Simulation summary

When ordered Al0.6Ga0.4Sb0.4As0.6 (Cm, no. 8) ((001) biaxial strain, ε = -0.5%) is calculated with r²SCAN (remark: without LO-TO splitting), the ω_max(Γ) is 358 cm⁻¹.

When Al1 Au1 S2 (C2/c, no. 15) ((001) biaxial strain, ε = -0.75%) is calculated with r²SCAN (remark: without LO-TO splitting), the ω_max(Γ) is 454 cm⁻¹.

We ran GGA-PBEsol on Ca6ZrSe8 (Fm-3m) (-0.75% biaxial strain in the (001) plane) (remark: without LO-TO splitting) and found that its ω_max(Γ) is 265 cm⁻¹.

We ran HSE06+D3 on As2 Ba1 O4 (R-3m, no. 166) (remark: without LO-TO splitting) and found that its ω_max(Γ) is 866 cm⁻¹.